PBEsol on r2SCAN geometries predicts that one impact of a neutral 42 eV Ar atom on (0001) face of graphite (incident along the normal, aimed at a point 0.1 Å from the middle of the widest gap between the top atoms, on a line that passes 1.32 Å from C at the top and 1.36 Å from C at the top, slab at 0 K, at the moment of the greatest force on the projectile) (remark: not checked against measurements; one trajectory, not a mean) has a potential energy change ΔE_pot from the resting slab and far-off projectile of 19.76 eV. PBEsol on r2SCAN geometries gives one impact of a neutral 8 eV He atom on bare W(100) (incident along the normal, on a line that passes 0.77 Å from W at the top and 1.23 Å from W 1.5 Å below the top, slab at 0 K, at the moment of the greatest force on the projectile) (remark: not checked against measurements; one trajectory, not a mean) a potential energy change ΔE_pot from the resting slab and far-off projectile of 5.66 eV.